| crystal | space group | theory | ΔE_mix vs. R-3m PtCoO2 and R-3m CuCoO2 [meV atom⁻¹] |
|---|---|---|---|
| CuPt3Co4O8 | R-3m | DFT (PBEsol) | 10.03 |